DFT results

MoWTaSi₆ in Fmm2, V_Si[0] center (next to 3 Mo, 5 Si, 1 Ta and 1 W), 27-atom cell, from the pure elements by DFT (PBEsol) => defect formation enthalpy ΔHf 3.06 eV
hexagonal Ge₂Bi₂Te₅, V_Te[0] center (next to 6 Ge), 36-atom cell, from the pure elements by LAK (remark: doubtful: it includes the strain energy of another functional's geometry) => defect formation enthalpy ΔHf 1.85 eV
CrNbHfN₃ in P3m1, V_Cr[0] center, 24-atom cell, from the pure elements by PET-OMat-S (machine-learned potential) => defect formation enthalpy ΔHf -0.11 eV
TeSO₆ in R3̄, S_Te[0] center, 32-atom cell, from the pure elements by MACE-MPA-0 (machine-learned potential) => defect formation enthalpy ΔHf -0.68 eV
InGaO3 in Cm, neutral In-on-Ga antisite (6-fold site), 30-atom cell, from the pure elements by SevenNet-0 (machine-learned potential) => defect formation enthalpy ΔHf 0.39 eV
CsLiSO₄ (cesium lithium sulfate) in P6₃, V_O[0] center (5-fold site), 28-atom cell, from the pure elements by SevenNet-0 (machine-learned potential) => defect formation enthalpy ΔHf 3.11 eV
Ni₂PtFe in Cmmm, V_Pt[0] center, 32-atom cell, from the pure elements by MACE-MPA-0 (machine-learned potential) => defect formation enthalpy ΔHf 2.02 eV
GeBiSbSe₄ in R3m, V_Se[0] center (next to 3 Bi and 3 Ge), 28-atom cell, from the pure elements by PET-OMAD-S (machine-learned potential) (remark: doubtful: it includes the strain energy of another functional's geometry) => defect formation enthalpy ΔHf 1.74 eV
NbWS4 in P-6m2, neutral S vacancy (next to 3 Nb), 24-atom cell, from the pure elements by optB88-vdW (remark: doubtful: it includes the strain energy of another functional's geometry) => defect formation enthalpy ΔHf 2.84 eV
Al₃PAs₂ in Imm2, As_P[0] center, 30-atom cell, from the pure elements by PBE+D3(BJ) (remark: doubtful: it includes the strain energy of another functional's geometry) => defect formation enthalpy ΔHf 0.33 eV
AlGa₂P₂As in P3m1, V_As[0] center, 24-atom cell, from the pure elements by PET-OMat-S (machine-learned potential) => defect formation enthalpy ΔHf 3.31 eV
TiZrCSe in R3m, Zrᵢ[0] center, 28-atom cell, from the pure elements by DFT (PBEsol) => defect formation enthalpy ΔHf 6.17 eV
Si₃Ge₂Sn in P3m1, V_Ge[0] center (site 1 of 2), 24-atom cell, from the pure elements by DFT (PBE) (remark: doubtful: it includes the strain energy of another functional's geometry) => defect formation enthalpy ΔHf 1.92 eV
VTaN₂ in P3, v_V[0] center (site 3 of 3), 36-atom cell, from the pure elements by DFT (LDA) (remark: doubtful: it includes the strain energy of another functional's geometry) => defect formation enthalpy ΔHf 4.40 eV
Zn₅CdTe₆ in P1, V_Te[0] center (site 5 of 6), 24-atom cell, from the pure elements by DFT (LDA) (remark: doubtful: it includes the strain energy of another functional's geometry) => defect formation enthalpy ΔHf 3.12 eV
SiO₂ (silica) in P6₃22, V_O[0] center (site 2 of 2), 36-atom cell, Si-rich by DFT (PBEsol) => defect formation enthalpy ΔHf 1.08 eV
Pt₂Sn₂SSe₇ in P3m1, V_Pt[0] center (next to 3 S and 3 Se), 36-atom cell, from the pure elements by PBE+D3(BJ) => defect formation enthalpy ΔHf 3.41 eV
HfZrGe2O8 in C2, neutral O vacancy (site 2 of 2), 24-atom cell, from the pure elements by MACE-MPA-0+D3(BJ) (machine-learned potential) => defect formation enthalpy ΔHf 4.34 eV
AlGa₅As₆ in P3m1, As_Ga[0] center (site 3 of 5), 36-atom cell, from the pure elements by revPBE+D3 (remark: doubtful: it includes the strain energy of another functional's geometry) => defect formation enthalpy ΔHf 2.01 eV
WMoTe4 in P21/m, neutral W vacancy, 24-atom cell, from the pure elements by PBE+D3(BJ) => defect formation enthalpy ΔHf 1.77 eV
stannite ZnCu₂GeTe₄, Te_Cu[0] center, under -0.5% of biaxial strain in the (001) plane (on the ordered crystal's own axes), 32-atom cell, from the pure elements by DFT (PBEsol) => defect formation enthalpy ΔHf 2.00 eV
zinc-blende gallium nitride in F4̄3m, Hᵢ[0] center, 32-atom cell, Ga-rich by DFT (PBEsol) (remark: doubtful) => defect formation enthalpy ΔHf 2.71 eV
GeSb₂Se₄ in R3m, V_Se[0] center (site 2 of 4), 28-atom cell, from the pure elements by vdW-DF-cx (remark: doubtful: it includes the strain energy of another functional's geometry) => defect formation enthalpy ΔHf 1.75 eV
TiPbBa₂O₆ in Cm, V_Ba[0] center, 30-atom cell, from the pure elements by RPBE (remark: doubtful: it includes the strain energy of another functional's geometry) => defect formation enthalpy ΔHf 7.91 eV
Pd₃Pt₃GeSi₂ in P31m, V_Si[0] center, 27-atom cell, from the pure elements by PET-OMAD-S (machine-learned potential) => defect formation enthalpy ΔHf 3.03 eV
AlGa₃N₂P₂ in Cm, Hᵢ[0] center, 32-atom cell, from the pure elements by PET-OMat-S (machine-learned potential) => defect formation enthalpy ΔHf 0.08 eV
AlInMgO₄ in R3m, Alᵢ[0] center, 28-atom cell, from the pure elements by DFT (PBE) => defect formation enthalpy ΔHf 3.40 eV
ordered Ga₀.₇₅Al₀.₂₅N in P4̄3m, V_Al[0] center, 32-atom cell, from the pure elements by AM05 (remark: doubtful: it includes the strain energy of another functional's geometry) => defect formation enthalpy ΔHf 9.24 eV
NaMgBO3 in C2/c, neutral Na vacancy, 36-atom cell, from the pure elements by DFT (PBEsol) => defect formation enthalpy ΔHf 3.52 eV
SnGeO2 in P4/nmm, neutral Li interstitial, 32-atom cell, from the pure elements by DFT (LDA) (remark: doubtful: it includes the strain energy of another functional's geometry) => defect formation enthalpy ΔHf 0.14 eV
ordered Ga₀.₅Al₀.₅Sb in R3m, V_Ga[0] center, 28-atom cell, from the pure elements by DFT (PBEsol) (remark: doubtful) => defect formation enthalpy ΔHf 2.32 eV
ordered Ge₁.₅Si₁.₅N₄ in R3̄m, Ge_Si[0] center (4-fold site), 28-atom cell, from the pure elements by TPSS (remark: doubtful: it includes the strain energy of another functional's geometry) => defect formation enthalpy ΔHf 2.10 eV